First-principles data

Crystal; Symmetry; System; Functional; Result; experimental value
cerium copper oxide (Ce2CuO4); Cmce; -; MACE-MPA-0 (machine-learned potential); V/N 13.7 Å^3/atom; -
barium metatitanate (BaTiO3); Amm2; -; PBEsol; "minimum optical phonon frequency ω_min at the Γ point (imaginary modes negative) -73.06 cm-1; ε∞ (isotropic average) 6.054; directionally averaged long-wavelength refractive index 2.461"; "refractive index 2.395 (orthorhombic, at 589 nm, least principal value); BaTiO3 (P4mm): electronic permittivity 5.8 (from n squared)"
hafnium scandium nitride (Hf2ScN); P63/mmc; same cell size and shape as Hf2InN; r2SCAN; "average nearest-neighbor distance 2.451 Å; average distance from the Sc site to its 12 nearest neighbors 3.161 Å"; -
TaTiNb4Si4; P4/m; -; PBEsol; formation enthalpy -0.77 eV per atom; -